Calculated properties

r2SCAN+rVV10 gives Na3W2O7 [P42/mnm] a net magnetization of 0.00 μB/atom.
r²SCAN gives TiZrMg₂K₄Si₄ [P4̄2m, #111] a net magnetization of 0.00 μB/atom.
r2SCAN+rVV10 predicts that Pb₂SeS [R3̄m, #166] has a net magnetization of 0.00 μB/atom.
r²SCAN predicts that Ru₄Sc₂La₃KAs₄O₅ [P4/mmm, #123] has a net magnetization of 0.00 μB/atom.
r²SCAN predicts that Zn₂Ta [Fd3̄m, #227] has a net magnetization of 0.00 μB/atom.
r²SCAN gives PdBi [P63/mmc] a net magnetization of 0.00 μB/atom.
r²SCAN predicts that SrCaV2O6 [Pmn21] (remark: the magnetic order is undecided) has a net magnetization of 0.20 μB/atom.
HSE06 predicts that monoclinic TaLaO₄ has a net magnetization of 0.00 μB/atom.
HSE06 predicts that LiGaGe2N4 [Pc] has a net magnetization of 0.00 μB/atom.
r2SCAN+rVV10 gives Sr11GaBi6Sb3 [Iba2] a net magnetization of 0.00 μB/atom.
rev-vdW-DF2 predicts that YSi2 [P6/mmm] has a net magnetization of 0.00 μB/atom.
PBEsol predicts that Ti2RuRh [Fm-3m] has a net magnetization of 0.00 μB/atom.